Computed values

Compound  Symmetry  Functional  Result
Rb2MnCl6  Fm-3m  r²SCAN+U+rVV10  Rb-projected ⟨ωph⟩ 71 1/cm; Mn-projected ⟨ωph⟩ 256 1/cm; Cl-projected ⟨ωph⟩ 170 1/cm
CuPtO2  Pmna  r²SCAN  Cu-projected ⟨ωph⟩ 207 1/cm; Pt-projected ⟨ωph⟩ 157 1/cm; O-projected ⟨ωph⟩ 514 1/cm
CuInSTe  I212121  r²SCAN+rVV10  Cu-projected ⟨ωph⟩ 113 1/cm; In-projected ⟨ωph⟩ 118 1/cm; Te-projected ⟨ωph⟩ 118 1/cm; S-projected ⟨ωph⟩ 247 1/cm
Gd4GeO8  Pnma  r²SCAN  Gd-projected ⟨ωph⟩ 141 1/cm; Ge-projected ⟨ωph⟩ 296 1/cm; O-projected ⟨ωph⟩ 416 1/cm